Calculated properties

amorphous HfO2 with 6.7 OH per nm², reaction C2H5S2* + H* → ethanedithiol at a full inhibitor layer of 1,2-ethanedithiol (bound by ethanedithiol + OH* → C2H5S2* + H2O; 3.3 per nm²), 1.19 nm² cell / transition-state theory on ωB97M-V//r2SCAN+rVV10 (remark: r2SCAN+rVV10 missed its lab check on layers' densities and losses; one patch of a glass that a learned potential made) / forward activation energy from the Arrhenius equation at 250 °C: 0.81 eV / decadic logarithm of the rate constant for the forward step in s⁻¹ at 250 °C: 5.9 / log10 k_r (reverse reaction, k_r in s⁻¹) at 250 °C: 10.1 / −k_B d ln k_des/d(1/T) of the gaseous product at 250 °C: 1.14 eV / log10 k in s⁻¹ for the product desorption step at 250 °C: 6.1
bare Mo(110), reaction C2H5* → C2H4 + H* at a full inhibitor layer of iodoethane (bound by EtI → C2H5* + I*; 2.6 per nm²), 1.54 nm² cell / transition-state theory on rev-vdW-DF2//r2SCAN+rVV10 (remark: r2SCAN+rVV10 missed its lab check on layers' densities and losses) / forward activation energy from the Arrhenius equation at 250 °C: 0.20 eV / decadic logarithm of the rate constant for the forward step in s⁻¹ at 250 °C: 11.3 / log10 k_r (reverse reaction, k_r in s⁻¹) at 250 °C: 10.7 / −k_B d ln k_des/d(1/T) of the gaseous product at 250 °C: 1.03 eV / log10 k in s⁻¹ for the product desorption step at 250 °C: 7.4